DFT (PBEsol) gives Pt3B2 (space group R-3c) an elastic constant C33 of 280.3 GPa, an elastic constant C44 of 143.2 GPa, a Poisson's ratio (Hill) of 0.349, an isotropic aggregate V_P of 4.837 km/s, a shear sound speed (polycrystalline) of 2.332 km/s and a Debye temperature derived from elastic moduli of 340.3 K. DFT (r2SCAN) gives Ca3AlN3 (space group P4/mmm, tetragonal) (+1% uniaxial strain along [001]) a V/N of 16.3 Å³ per atom.